{"formula": "YNi₄Sn", "sg": "Cmmm", "xc": "PET-OMat-S (machine-learned potential)", "lowest zone-center optical phonon frequency (negative if imaginary) [cm⁻¹]": 79.20}
{"formula": "FeCd₂Ag", "sg": "P4/mmm", "xc": "DFT (PBEsol)", "net spin moment [μB/atom]": 0.6}
{"formula": "Co₄Pt", "sg": "Immm", "xc": "DFT (LDA)", "remark": "doubtful: it includes the strain energy of another functional's geometry", "E_f [eV per atom]": 0.0}
{"formula": "BaAu₂O₄", "sg": "I4₁/a", "xc": "r²SCAN+D3(BJ)", "E_f [eV per atom]": -1.2}